{"formula": "HfZrO4", "sg": "Pc", "case": "Al on Hf's site next to Y on Hf's site, polar orthorhombic phase, Hf and Zr in alternate (001) planes, charge -1, spin 1/2, about C1 symmetry, nucleus: Zr with 7 O at 2.02 to 2.33 Å, 2.33 Å from the atom with the most spin", "xc": "DD-PBE0 on HSE06 geometries", "remark": "this charge is never the stable one", "quadrupole interaction constant eQV_zz/h for zirconium-91 [MHz]": -42.9, "Voronoi spin population of the atom [electrons]": -0.007}
{"formula": "monoclinic ZrO2", "sg": "P21/c", "case": "Sr on Zr's site, charge -1, spin 1/2, about C1 symmetry, nucleus: Zr with 7 O at 2.03 to 2.32 Å, 3.92 Å from the atom with the most spin", "xc": "r2SCAN on HSE06 geometries", "remark": "this charge is never the stable one; the sign means little, as η is near 1", "quadrupole interaction constant eQV_zz/h for zirconium-91 [MHz]": -21.5}